DFT results

## amorphous indium gallium zinc oxide with an atomic ratio of In:Ga:Zn = 5:1:6, O atom (neighbours In at 2.12 Å (which has 5 O), In at 2.15 Å (6 O), In at 2.21 Å (3 O); 3.06 Å from the defect) at an O vacancy with one H 2.1 Å away (charge -1; as H on metal; the missing O was bonded to 2 In and 2 Zn; the metals nearest to the vacant site are In at 1.4 Å, Zn at 2.2 Å, Zn at 2.6 Å, Zn at 2.7 Å and In at 2.7 Å)
HSE06 on r2SCAN geometries results
remark: such values missed their lab check; a learned potential made the glass; the structure isn't a minimum in HSE06; it may ionize in a larger cell; metals trap two of the electrons, and in HSE06 such forms are almost never as stable as charge +1
quadrupole coupling C_Q of ¹⁷O: 4.63 MHz
field-gradient asymmetry η: 0.38

## Ga-Zn-O in the amorphous phase (Ga:Zn at. ratio 1:2), O atom (bonded to 1 Ga and 3 Zn; 3.30 Å from the defect) at an O vacancy holding one H (charge +1; as H on metal; the missing O was bonded to 1 Ga and 2 Zn; nearest metals Ga at 1.7 Å, Zn at 1.9 Å, Zn at 3.3 Å, Zn at 3.3 Å and Ga at 3.3 Å)
HSE06 on r2SCAN geometries results
remark: such values missed their lab check; a learned potential made the glass
quadrupole coupling C_Q of ¹⁷O: -1.68 MHz

## amorphous indium gallium zinc oxide with an atomic ratio of In:Ga:Zn = 3:2:1, O atom (bonded to 2 In and 2 Zn; 3.23 Å from the defect) at an O vacancy holding one H (charge -1; as H on metal; the missing O was bonded to 2 In, 1 Ga and 1 Zn; nearest metals Ga at 1.6 Å, In at 2.1 Å, In at 2.2 Å, Zn at 2.9 Å and Zn at 3.0 Å)
HSE06 on r2SCAN geometries results
remark: such values missed their lab check; a learned potential made the glass; it may ionize in a larger cell; metals trap two of the electrons, and in HSE06 such forms are almost never as stable as charge +1
quadrupole coupling C_Q of ¹⁷O: 2.77 MHz

## amorphous In-Ga-Zn oxide (In:Ga:Zn = 1:3:6), O atom (bonded to 2 In and 1 Ga; 2.40 Å from the defect) at interstitial H (charge +1; as a hydroxyl; nearest metals Ga at 2.4 Å, Ga at 2.5 Å, Zn at 2.8 Å, In at 3.4 Å and Zn at 3.5 Å)
LAK on r2SCAN geometries results
remark: such values missed their lab check; a learned potential made the glass
quadrupole coupling C_Q of ¹⁷O: 2.02 MHz

## In-Ga-O in the amorphous phase (In:Ga at. ratio 1:2), O atom (bonded to 1 In and 2 Ga; 3.02 Å from the defect) at an O vacancy holding one H (charge -1; as H on metal; the missing O was bonded to 3 Ga; nearest metals Ga at 2.0 Å, Ga at 2.0 Å, Ga at 2.6 Å, In at 3.2 Å and Ga at 3.3 Å)
HSE06 on r2SCAN geometries results
remark: such values missed their lab check; a learned potential made the glass; metals trap two of the electrons, and in HSE06 such forms are almost never as stable as charge +1
quadrupole coupling C_Q of ¹⁷O: 5.85 MHz

## In-Ga-O in the amorphous phase (In:Ga at. ratio 3:1), O atom (bonded to 4 In at 2.15 to 2.23 Å), melt-quench model no. 7, without defects
HSE06 on r2SCAN geometries results
remark: such values missed their lab check; a learned potential made the glass
quadrupole coupling C_Q of ¹⁷O: -2.26 MHz

## amorphous In-Ga-Zn oxide (In:Ga:Zn = 2:3:1), O atom (of a hydroxyl; neighbours Ga at 1.93 Å (which has 5 O), In at 2.14 Å (6 O); H at 0.977 Å; 0.98 Å from the defect) at interstitial H (charge -1; as a hydroxyl; nearest metals In at 2.6 Å, Ga at 2.6 Å, In at 2.7 Å, Ga at 2.8 Å and In at 2.8 Å)
HSE06 on r2SCAN geometries results
remark: such values missed their lab check; a learned potential made the glass; metals trap two of the electrons, and in HSE06 such forms are almost never as stable as charge +1; includes a lasting rearrangement of the glass
quadrupole coupling C_Q of ¹⁷O: -6.03 MHz
field-gradient asymmetry η: 0.78

## amorphous Ga2O3 (a-Ga2O3), O atom (bonded to 3 Ga; 3.26 Å from the defect) at interstitial H (charge +1; as a hydroxyl; nearest metals Ga at 2.4 Å, Ga at 2.5 Å, Ga at 3.0 Å, Ga at 3.1 Å and Ga at 3.2 Å)
LAK on r2SCAN geometries results
remark: such values missed their lab check; a learned potential made the glass
quadrupole coupling C_Q of ¹⁷O: 4.79 MHz

## amorphous indium gallium zinc oxide with an atomic ratio of In:Ga:Zn = 1:4:1, O atom (bonded to 2 Ga and 1 Zn; 3.67 Å from the defect) at interstitial H (charge -1; as a hydroxyl; nearest metals Ga at 2.5 Å, Zn at 2.5 Å, Ga at 2.5 Å, Ga at 2.5 Å and Ga at 2.7 Å)
HSE06 on r2SCAN geometries results
remark: such values missed their lab check; a learned potential made the glass; metals trap two of the electrons, and in HSE06 such forms are almost never as stable as charge +1; includes a lasting rearrangement of the glass
quadrupole coupling C_Q of ¹⁷O: 4.88 MHz

## amorphous In-Ga oxide (In:Ga = 1:5), O atom (bonded to 3 Ga; 3.51 Å from the defect) at an O vacancy (charge +2; the missing O was bonded to 3 Ga; nearest metals Ga at 1.7 Å, Ga at 2.1 Å, Ga at 2.2 Å, Ga at 2.5 Å and Ga at 3.3 Å)
HSE06 on r2SCAN geometries results
remark: such values missed their lab check; a learned potential made the glass
quadrupole coupling C_Q of ¹⁷O: 4.98 MHz

## In-Ga-O in the amorphous phase (In:Ga at. ratio 2:1), O atom (bonded to 3 In and 1 Ga at 1.90 to 2.26 Å), melt-quench model no. 6, without defects
HSE06 on r2SCAN geometries results
remark: such values missed their lab check; a learned potential made the glass
quadrupole coupling C_Q of ¹⁷O: 2.01 MHz

## amorphous indium gallium zinc oxide with an atomic ratio of In:Ga:Zn = 2:1:3, O atom (bonded to 3 In and 1 Zn at 2.00 to 2.28 Å), melt-quench model no. 7, without defects
r²SCAN results
remark: such values missed their lab check; a learned potential made the glass
quadrupole coupling C_Q of ¹⁷O: -1.86 MHz
field-gradient asymmetry η: 0.84

## amorphous Ga-Zn oxide (Ga:Zn = 5:1), O atom (bonded to 3 Ga; to 2 Ga without the defect; 3.25 Å from the defect) at interstitial H (charge +1; as a hydroxyl; nearest metals Ga at 2.4 Å, Zn at 2.5 Å, Ga at 3.0 Å, Ga at 3.1 Å and Ga at 3.2 Å)
HSE06 on r2SCAN geometries results
remark: such values missed their lab check; a learned potential made the glass
quadrupole coupling C_Q of ¹⁷O: 5.07 MHz

## Ga-Zn-O in the amorphous phase (Ga:Zn at. ratio 2:1), O atom (bonded to 2 Ga and 1 Zn; 3.24 Å from the defect) at an O vacancy with two H 3.4 and 5.8 Å away (charge +2; as one H on metal and a hydroxyl; the missing O was bonded to 2 Ga and 1 Zn; the metals nearest to the vacant site are Ga at 1.7 Å, Ga at 2.0 Å, Zn at 2.2 Å, Ga at 3.3 Å and Zn at 3.4 Å)
LAK on r2SCAN geometries results
remark: such values missed their lab check; a learned potential made the glass; includes a lasting rearrangement of the glass
quadrupole coupling C_Q of ¹⁷O: 5.50 MHz

## amorphous indium gallium zinc oxide with an atomic ratio of In:Ga:Zn = 1:1:2, O atom (bonded to 2 In and 1 Zn; 3.41 Å from the defect) at an O vacancy holding two H (charge +2; as one H on metal and a hydroxyl; the missing O was bonded to 2 In and 2 Zn; nearest metals Zn at 1.9 Å, In at 2.2 Å, In at 2.5 Å, Zn at 2.6 Å and Ga at 3.3 Å)
r²SCAN results
remark: such values missed their lab check; a learned potential made the glass
quadrupole coupling C_Q of ¹⁷O: 4.15 MHz
field-gradient asymmetry η: 0.75

## Ga-Zn-O in the amorphous phase (Ga:Zn at. ratio 1:1), O atom (bonded to 2 Ga and 1 Zn at 1.83 to 2.05 Å) (the higher in coupling of 2 such), melt-quench model no. 5, without defects
HSE06 on r2SCAN geometries results
remark: such values missed their lab check; a learned potential made the glass
quadrupole coupling C_Q of ¹⁷O: 6.62 MHz